Computed values

rhombohedral potassium lutetium sulfide (space group R-3m) / PBEsol / elastic modulus C13: 26.28 GPa / elastic modulus C33: 85.02 GPa / elastic modulus C44: 30.81 GPa / νH: 0.230 / polycrystalline longitudinal elastic wave velocity vl: 4.373 km s⁻¹ / transverse elastic wave velocity in the polycrystal: 2.590 km s⁻¹
stannite CuMn2InSe4, under uniaxial strain of -0.5% in the [110] direction / r²SCAN / CBM effective mass: 0.23 m_e
monoclinic GeSb2SeTe3 (space group Pm), ε_biax = -3% in the (001) plane / rev-vdW-DF2 / maximum distance from Sb to its first-shell neighbors: 3.172 angstrom / εzz (z normal to the (001) plane): 3.443 %
rhombohedral BaNiCl6 (space group R-3m) / PBEsol+DMFT / maximum PM-phase persistent d-shell moment: 0.000 μ_B / maximum equal-time d-shell moment: 1.169 μ_B
orthorhombic Ni2CuIn5 (space group Imm2), P = 8 GPa / WC / electronic density of states near the Fermi level (within about 0.2 eV): 0.405 states/eV per atom
La5Bi4As (space group Immm) / SevenNet-0 (machine-learned potential) / arithmetic mean of the Voigt and Reuss shear moduli: 19.65 GPa / E_Hill: 52.15 GPa / νH: 0.327 / polycrystalline longitudinal elastic wave velocity vl: 3.188 km s⁻¹ / transverse elastic wave velocity in the polycrystal: 1.615 km s⁻¹ / θD from the mean sound velocity: 164.2 K
orthorhombic CuRhSnSe4 (space group Imma) / PBEsol / formation energy from the elements: -0.4 eV/atom
tetragonal Fe6AlSi (space group P4/mmm) / HSE06 (remark: doubtful: it relaxed to a cell whose proportions differ from the given one's by over 8%) / atomic volume: 13 Å³/atom